First-principles data

The reaction O(surface) + H2S(g) → S(surface) + H2O(g) on initially bare rutile GeO2(110), after replacing 8.4 O per nm² by S (cell area 1.07 nm²) was studied in RPBE//r2SCAN+rVV10 (remark: not checked against measurements; a rebuilt layer, which a real surface needn't reach; sensitive to the slab's thickness), where its coverage-averaged reaction energy, 0 → this coverage equals 0.14 eV and its avg. reaction energy, initial coverage 5.6 nm⁻², final coverage as stated equals 0.38 eV. the reaction Al(C2H5)* → Al* + C2H5* on Al-terminated Al3Ti(110) precovered with 10.7 C per nm² (A = 1.4 nm²) was studied in harmonic transition-state theory on rev-vdW-DF2 (remark: this method missed its lab check on clean surfaces' barriers; the surface itself rearranges; the layer has a lower arrangement that the search missed; may include a further rebuilding of the surface), where its log10 k_f(200 °C) in s⁻¹ equals 4.7, its log10 k_f(300 °C) in s⁻¹ equals 6.0 and its log10 k_f(400 °C) in s⁻¹ equals 7.0.